DFT results

A Eu-for-Hg substitution in MgHgCd2S4 (I-42m) was studied in r2SCAN+rVV10 with HSE06 band edges, where its (+/0) level relative to the valence band maximum equals 0.85 eV and its (+/0) level's depth below the conduction band minimum equals 1.37 eV. Within hybrid DFT (HSE06), the (001) face of BaMg2Sb2 (I4/mmm) (terminated by half a plane of Ba over Sb, from the bulk band edges) is found to have an E_vac − E_VBM of 2.21 eV. The (-221) face of fibrous red phosphorus (P) (terminated by P (out of 6 P) over 3 P (out of 7 P), 4 P, 4 P (out of 7 P), 5 P (out of 6 P) and 8 P) was studied in r2SCAN+rVV10, where its vertical relaxation of surface phosphorus (negative towards the centre of the slab) equals 0.11 Å. Within hybrid DFT (HSE06), the (110) surface of Ag2Al2Te3Se (C2) (ending in Te over Al, Te and Al, from the bulk band edges) is found to have an electron affinity (EA) of 3.82 eV. Within DFT (r2SCAN), the (01-11) face of Ba3HfSn2O9 (P-3m1) (terminated by HfSn2O6 over Ba3O3, from the bulk band edges) is found to have an electron affinity (EA) of 2.69 eV. Mg on Y's site in Sr2YAg5S6 (C2/m) was studied in r2SCAN with HSE06 band edges, where its (0/-) level relative to the valence band maximum equals 0.06 eV and its (0/-) level's depth below the conduction band minimum equals 2.23 eV. The (10-10) face of hexagonal C40 titanium disilicide (terminated by 2 Si over Si) was studied in DFT (r2SCAN), where its E_vac − EF equals 4.30 eV. Measurements on TiSi2 (Fddd) find a work function of 3.95 eV. The (111) surface of RuIn3 (P42/mnm) (ending in 2 In over Ru) was studied in DFT (r2SCAN), where its E_vac − EF equals 4.21 eV. A neutral Ir vacancy in Cu3Au-type VIr3 (Ir-rich) was studied in DFT (r2SCAN), where its energy of formation with atoms fixed at their unrelaxed positions equals 3.16 eV and its net moment change equals 0.0 μB. Within r2SCAN+U+rVV10, Cr3O8 (C2/m) is found to have an interlayer spacing in the crystal of 5.85 Å and a shortest interlayer contact distance d_min of 2.77 Å. The (001) face of Cu3Ga2(SeO3)6 (P21/c) (terminated by O (out of SeO) over half a plane of O, Se (out of SeO) and 2 O) was studied in DFT (r2SCAN), where its vertical relaxation of surface oxygen (negative towards the centre of the slab) equals 0.92 Å. The (001) face of LaY3Se6 (P21/m) (terminated by Se over YSe, from the bulk band edges) was studied in r2SCAN+rVV10, where its electron affinity (EA) equals 3.95 eV. Within hybrid DFT (HSE06), a Ca vacancy in Ca2BiGaO6 (P21/c) is found to have a (4+/2+) level relative to the valence band maximum of 0.41 eV, a (4+/2+) level's depth below the conduction band minimum of 2.34 eV, a (2+/2-) level relative to the valence band maximum of 1.57 eV and a (2+/2-) level's depth below the conduction band minimum of 1.17 eV. Within r2SCAN with HSE06 band edges, Pr on Cu's site in Cu6TaNbSe8 (F-43m) (remark: further charges may be stable) is found to have a number of unpaired non-4f electrons (q = +2) of 0.00, a number of unpaired non-4f electrons (q = +1) of 1 and a number of unpaired non-4f electrons (q = 0) of 0.00. Ti4O5 (I4/m) was studied in r2SCAN+U, where its E_hull equals 10 meV per atom and its mass density equals 4.74 g cm⁻³. La at infinite dilution in Hf3Al3N (Fd-3m) was studied in DFT (r2SCAN) (remark: it replaces Hf), where its solution energy E_sol at solute saturation equals 2.27 eV and its solute-induced volume change equals 13.1 Å³ per solute atom. Within r2SCAN+U, the (01-15) surface of Ba2CoB6O12 (R-3) (ending in O over O and O) is found to have a surface energy of 0.43 J/m^2. Within r2SCAN+U, the (210) face of cubic rubidium nickel fluoride (Pm-3m) (terminated by 0.5 F (out of RbF) over NiF1.5 (out of NiF2) and RbF, from the bulk band edges) is found to have an electron affinity (EA) of 2.81 eV. Within hybrid DFT (HSE06), a substitutionally disordered alloy of V0.875Ge0.125O2 (Pmma) (remark: The cell didn't keep the structure that is given, since the atoms of one kind of site moved 0.10 Å together, so its values are those of a distorted form) is found to have a calculated electronic band gap of 1.95 eV. Within r2SCAN with HSE06 band edges, an In-for-Cd substitution in cadmium arsenate (Cd3(AsO4)2) (P21/c) (site 4e at 0.05 0.12 0.16, in the growth that favours it most) is found to have a formation energy (EF = Eg/2) of -0.73 eV. A neutral O vacancy in yttrium oxyorthogermanate (Y2GeO5) (C2/c) (site 8f at 0.08 0.5 0.13, O-rich) was studied in DFT (r2SCAN), where its energy of formation with atoms fixed at their unrelaxed positions equals 5.01 eV and its net moment change equals 0.0 μB. The (0001) surface of La11Mn3C18 (R-3) (ending in La over La9Mn3C18) was studied in DFT (r2SCAN), where its surface energy equals 1.10 J/m^2. The (010) face of Cu3PSe3S (Cm) (terminated by CuSe over CuSe, from the bulk band edges) was studied in hybrid DFT (HSE06), where its electron affinity (EA) equals 4.85 eV. C3H4KN7O (P21) was studied in hybrid DFT (HSE06), where its calculated Eg (1L) equals 5.20 eV.